The (10-10) surface of Y3IrNi2Al3 [P-62m] (6.0 Å film) was studied in BLYP, where its density of states within about 0.2 eV of the Fermi level equals 0.742 states/eV per atom.

Zr2Rh2Ag [P4/mbm] was studied in r2SCAN (remark: doubtful), where its density of states within about 0.2 eV of the Fermi level equals 0.744 states/eV per atom.